Simulation summary

* La4GePTe2 (P2/m): DFT-r2SCAN mean distance from La to its 6 nearest neighbours 3.177 Å